Simulation summary

PBEsol run on Ba2MgBi2 [Cmc21], (1 0 0) surface plane, 7.5 Å slab finished: specific surface energy = 0.7 J m-2
SevenNet-0 (machine-learned potential) run on YPtAu2 [I4/mmm], (1 0 0) surface plane, 4.1 Å slab finished: specific surface energy = 1.0 J m-2
HSE06 run on InGa2B2P5 [R3m], (11-20) surface plane, 3.6 Å slab finished: specific surface energy = 0.3 J m-2
HSE03 run on Ca4Pd2N [I4/mmm], (1 0 0) surface plane, 9.3 Å slab (remark: doubtful: it includes the strain energy of another functional's geometry) finished: specific surface energy = 0.6 J m-2
HSE06 run on MgTaPt2 [P4/mmm], (1 1 0) surface plane, 6.1 Å slab (remark: doubtful: it includes the strain energy of another functional's geometry) finished: specific surface energy = 2.0 J m-2
PBEsol run on Ta2WMo3N4 [P4mm], (1 1 0) surface plane, 6.4 Å slab finished: specific surface energy = 2.4 J m-2
EAM (force field) run on Pt5PdCu6 [P2/m], (0 0 1) surface plane, 6.5 Å slab finished: specific surface energy = 2.4 J m-2
TM run on VCr5 [Cmmm], (1 0 0) surface plane, 12.0 Å slab (remark: doubtful: it includes the strain energy of another functional's geometry) finished: specific surface energy = 3.8 J m-2
SevenNet-0 (machine-learned potential) run on Ni2AuSn4 [R-3m], (11-20) surface plane, 8.4 Å slab finished: specific surface energy = 0.6 J m-2
HSE06 run on Ba2MgF6 [P-3m1], (10-10) surface plane, 5.0 Å slab finished: specific surface energy = 0.7 J m-2
EAM (force field) run on MoPt3Ni3 [P63/m], (0001) surface plane, 6.4 Å slab finished: specific surface energy = 2.2 J m-2
r2SCAN+rVV10 run on MgScNi [Cmcm], (0 0 1) surface plane, 9.4 Å slab finished: specific surface energy = 1.5 J m-2
HSE06 run on MgCd4Se5 [I-4], (1 0 0) surface plane, 4.8 Å slab finished: specific surface energy = 0.5 J m-2
MEAM (force field) run on MnFe4Ni5 [P4/m], (1 0 1) surface plane, 8.9 Å slab finished: specific surface energy = 2.4 J m-2
r²SCAN run on NiAu4Cu5 [P4/mmm], (101) surface, 11.0 Å film finished: specific surface energy = 1.5 J m-2
LDA run on MgSc4Ag5 [P4/mmm], (1 0 1) surface plane, 9.8 Å slab (remark: doubtful: it includes the strain energy of another functional's geometry) finished: specific surface energy = 1.6 J m-2
CHGNet 0.3.0 (machine-learned potential) run on Rb2NaMnO4 [P21/m], (0 1 0) surface plane, 5.9 Å slab finished: specific surface energy = 0.2 J m-2
PBEsol run on Ti2Co2Pd [P4/mbm], (1 0 1) surface plane, 9.3 Å slab finished: specific surface energy = 2.4 J m-2
PBEsol run on HfZr4Zn [P4/mmm], (101) surface, 12.2 Å film finished: specific surface energy = 1.9 J m-2
HSE06 run on V2PtSi2 [P4/mbm], (100) surface, 6.2 Å film (remark: doubtful: it includes the strain energy of another functional's geometry) finished: specific surface energy = 2.2 J m-2
HSE06 run on TaMnCo2 [Fm-3m], (1 1 0) surface plane, 4.2 Å slab (remark: doubtful: it includes the strain energy of another functional's geometry) finished: specific surface energy = 2.6 J m-2
r2SCAN+SOC run on A15 Mo, (0 0 1) surface plane, 10.6 Å slab finished: specific surface energy = 3.0 J m-2 [experiment: Mo (bcc, Im-3m): mean surface energy 2.2 J/m²]
r²SCAN run on ScBi2S4Cl [C2/m], (0 1 0) surface plane, 7.8 Å slab finished: specific surface energy = 0.5 J m-2
PET-OMat-S (machine-learned potential) run on Pd3NiZn2 [Cmmm], (0 1 0) surface plane, 19.0 Å slab finished: specific surface energy = 1.3 J m-2